{"compound": "amorphous In-Zn mixed oxide with a molar In-to-Zn ratio of 1:1", "system": "In atom (with a share of the trapped electrons; neighbours O at 2.18, 2.23, 2.25 and 2.60 Å; nearest metal In at 3.07 Å; 1.58 Å from the defect) at an O vacancy holding one H (charge -1; as H on metal; the missing O was bonded to 2 In and 1 Zn; nearest metals In at 1.6 Å, In at 1.8 Å, Zn at 2.3 Å, In at 3.2 Å and In at 3.3 Å)", "method": "HSE06 ΔSCF on r2SCAN geometries", "remark": "not checked against measurements; a learned potential made the glass; the structure isn't a minimum in HSE06; it may ionize in a larger cell; metals trap two of the electrons, and in HSE06 such forms are almost never as stable as charge +1; without the cell's charged background, about 0.2 eV higher per unit of positive charge", "ΔEB(In 3d) with respect to the pristine-film In average [eV]": -0.29}